DFT results

Mo4InAlC2 (P-6m2) by DFT-r2SCAN => reflectance dip wavelength 520 nm, reflectivity at the bottom of the spectral dip 39 %
NiGa₂GeO₆ (C2/c) by r2SCAN+U => shear modulus 82.1 GPa, elastic modulus 215 GPa, Poisson's ratio σ 0.31, crystal density 5.87 g/cm^3, bulk modulus (K) 190 GPa, Ranganathan–Ostoja-Starzewski anisotropy index 0.67
CsZn₂In₂F₇ (R32) by DFT-r2SCAN => avg. Bader charge (Cs) 0.93 e, avg. Bader charge (Zn) 1.46 e, avg. Bader charge (In) 0.84 e, avg. Bader charge (F) -0.79 e
Ba₂PdCuSn₄ (Amm2) by DFT-r2SCAN => unscreened intraband plasma energy 3.91 eV, minimum unscreened plasma energy over polarizations 2.99 eV, lowest plasmon excitation energy 11.38 eV, αs (opaque sample) 47 %, luminous transmittance of a 10 nm thick film 35 %, spectral extent of optical hyperbolicity 0.00 eV
Ca3V2O8 (R-3m) by DFT-r2SCAN => first-neighbor distance r(V–O) 1.68 Å, first-neighbor distance r(Ca–O) 2.23 Å
BaCa(HPO₄)₂ (P2₁/c) by r2SCAN shifted to the HSE06 gap => direct absorption onset at α = 1 μm⁻¹ 8.16 eV, calculated onset energy in excess of the band gap Eg 0.85 eV, direct absorption onset at α = 10 μm⁻¹ 8.50 eV, absorption coefficient at 589 nm from direct transitions 0.00 per μm, photovoltaic efficiency limit of a 0.5 μm film from direct optical transitions 0.0 %
Mg₂Ir₃Ga₂ (R3̄m) by DFT-r2SCAN => R(450 nm) 55 %, R(550 nm) 63 %, R(633 nm) 65 %, R(650 nm) 65 %
La2Co2Ga (Immm) by DFT-r2SCAN => ρλ product along the least favorable axis 30.7 ×10⁻¹⁶ Ω m²
MgPdAu2 (I-4m2) by DFT-r2SCAN => ρλ product along the least favorable axis 16.3 ×10⁻¹⁶ Ω m²
Bi₂GeO₅ (Pnma) by DFT-r2SCAN => calculated direct band gap with SOC 3.08 eV; vs experiment: Bi2GeO5 (orthorhombic, Cmc21): optical gap 3.35 eV (powder, nanostructure, from absorption edge near 370 nm, nanosheet microflowers, UV-vis diffuse reflectance)
CeOs₄B₄ (P4₂/n) by DFT-HSE06 => calculated bandgap 0.00 eV
NiRu₄P₃ (P6₃mc) by DFT-r2SCAN => ⟨V_Bader⟩(Ni) 10.7 Å3, ⟨V_Bader⟩(Ru) 14.9 Å3, ⟨V_Bader⟩(P) 12.1 Å3
BaMg₅Pt₂ (Immm) by DFT-r2SCAN => second-order elastic constant C11 71.4 GPa, second-order elastic constant C12 35.5 GPa, second-order elastic constant C13 30.0 GPa, second-order elastic constant C22 97.2 GPa, second-order elastic constant C23 32.1 GPa, second-order elastic constant C33 65.4 GPa
Sc₂CuB₆ (Pbam) by DFT-r2SCAN => ρλ product along the least favorable axis 39.5 ×10⁻¹⁶ Ω m²
Cs₂SnO₁₂H₆ (P3̄) by r2SCAN+SOC => r²SCAN bandgap including SOC 3.51 eV
brannerite-type CuV2O6 (C2/m) by DFT-r2SCAN => total magnetic moment per atom 0.00 Bohr magnetons per atom
Dy₃BeCrS₇ (P6₃) by DFT-r2SCAN => Cr NQCC (absolute value) 3.87 MHz, maximum chromium nuclear quadrupole resonance (NQR) frequency 1.94 MHz
K₆Na₃GaSb₄ (P6₃/mmc) by r2SCAN+rVV10 => ⟨V_Bader⟩(K) 24.2 Å3, ⟨V_Bader⟩(Na) 11.9 Å3, ⟨V_Bader⟩(Ga) 25.0 Å3, ⟨V_Bader⟩(Sb) 63.8 Å3
CuNiTeO₆ (P4₂nm) by r2SCAN+U => electron effective mass 1.20 m_e
AgCd2PuO6 (R3) by DFT-r2SCAN => cell volume per atom 14.0 Å^3/atom
RbCeCoF₆ (Imma) by r2SCAN+U => electron effective mass for density of states calculations 38 m_e, effective density of states for electrons at room temperature 5.8e+21 cm⁻³, CB1–CB2 separation within the CBM spin channel 0.05 eV, valence-band density-of-states effective mass 39 m_e, 300 K effective density of valence-band states NV 6.2e+21 cm⁻³, spacing between the uppermost valence band and the next one of like spin 1.57 eV
SbO₂F (Cc) by DFT-r2SCAN => ΔE_hull 24 meV/atom, energy of cohesion 3.98 eV/atom, crystal density 5.72 g/cm^3, formation energy E_f calculated with spin–orbit coupling (SOC) -1.694 eV/atom
Ti₇TaN₈ (Fm3̄m) by DFT-r2SCAN => Ti 3d partial density of states at the Fermi level per eV per Ti atom 0.70, Ta 5d partial density of states at the Fermi level per eV per Ta atom 0.44, N 2p partial density of states at the Fermi level per eV per N atom 0.10
Bi₂O(PO₄) (C2/c) by DFT-r2SCAN => first-neighbor distance r(P–O) 1.53 Å, first-neighbor distance r(Bi–O) 2.12 Å
Na₃LiNiTeO₆ (C2) by r2SCAN+U => spacing between the uppermost valence band and the next one of like spin 0.09 eV
C₆H₁₀Cl₄N₂Pt (P2₁/c) by r2SCAN+rVV10 => electron effective mass 27.00 m_e
Sc6PtAs2S3 (C2/m) by DFT-r2SCAN => colour parameter L* 64, CIELAB a* (+ red, − green) -2, yellowness (b*) 0.00, metric chroma C*ab 2
VCr₂Pt₉ (P4/mmm) by DFT-r2SCAN => Cr NQCC (absolute value) 1.10 MHz, maximum chromium nuclear quadrupole resonance (NQR) frequency 0.552 MHz
PHSF₂ (P2₁/c) by DFT-HSE06 => calculated bandgap 5.62 eV
Sr2ZrPt4Ga3 (P-4m2) by DFT-r2SCAN => compression modulus 93 GPa
C16H32Cl2Ga2N2O2 (P-1) by r2SCAN+rVV10 => electron effective mass me* (2° off the b-axis) 3.1 m_e
La₂Pd₃AgGe₄ (P4̄m2) by DFT-r2SCAN => plasma frequency 4.74 eV, root-mean-square Fermi velocity 6.28 ×10⁵ m/s, ρ0 × λ 14.1 ×10⁻¹⁶ Ω m², smallest principal plasma frequency 3.70 eV, largest intraband plasma frequency 5.19 eV, product of bulk resistivity and mean free path (ρ0λ) along the optimal axis 11.9 ×10⁻¹⁶ Ω m²